First-principles data

Crystal  Space group  Theory  Result
Ni2PdSe6  C2/m  r2SCAN+rVV10  number of 3d electrons per nickel atom in filled states 8.6; DOS-weighted average of E − E_F over occupied Ni 3d states -2.84 eV; number of 4d electrons per palladium atom in filled states 8.8; DOS-weighted average of E − E_F over occupied Pd 4d states -4.03 eV; number of 4p electrons per selenium atom in filled states 4.3; DOS-weighted average of E − E_F over occupied Se 4p states -3.74 eV
Ti2V3C4  C2/m  r2SCAN  elastic modulus c44 155 GPa; elastic modulus c55 149 GPa; elastic modulus c66 170 GPa; elastic modulus c15 6.3 GPa; elastic modulus c25 -9.7 GPa; elastic modulus c35 46.3 GPa
NaAg₂MnCl₆  P1  r2SCAN+U  magnetization 0.20 T; spin polarization ratio at the Fermi level 79 %
La₃NiAl₂O₉  P3̄m1  r2SCAN+U  number of 3p electrons per aluminum atom in filled states 0.6; DOS-weighted average of E − E_F over occupied Al 3p states -4.83 eV; number of 2p electrons per oxygen atom in filled states 5.0; DOS-weighted average of E − E_F over occupied O 2p states -3.05 eV
Na₂AgMnCl₆  P1  r2SCAN+U  E_form -1.47 eV atom⁻¹
C6H3Cl2OTl  P21/c  r2SCAN+rVV10  electron density-of-states effective mass 4.3 m₀; N_C (300 K) 2.3e+20 cm⁻³; energy separation to the next conduction band 0.00 eV; m_h 8.5 m₀; hole DOS effective mass 8.5 m₀; effective density of states at the valence band edge at 300 K 6.2e+20 cm⁻³
inverse spinel magnesium gallate  Imma  r2SCAN  m_e* 0.29 m₀
Ba3Ir2Ga  P21/c  r2SCAN  mean Bader charge on barium atoms 1.12 e; mean Bader charge on iridium atoms -1.52 e; mean Bader charge on gallium atoms -0.33 e